{"formula": "Sc–O bond cleavage in ScCl2(H2O)-OSc(OH)2(H2O) (a cluster model of Sc2O3) by HF in aqueous solution", "case": "extra explicit waters: 3, etchant: 1 M, path: new group binds to the metal first", "xc": "PBE0-D3(BJ)/SMD//B3LYP-D4", "remark": "this method missed its lab check; the change with temperature is unreliable; the metal has fewer neighbors than in many solids, so may react far more easily than its film; the metal may hold too few waters; ωB97M-V's barriers on metals are below measured ones; forms with a further bridge, which can be much lower, were left out", "log10 of the per-bond transition state theory rate in s⁻¹ at 80 °C in 1 M etchant": 5.6}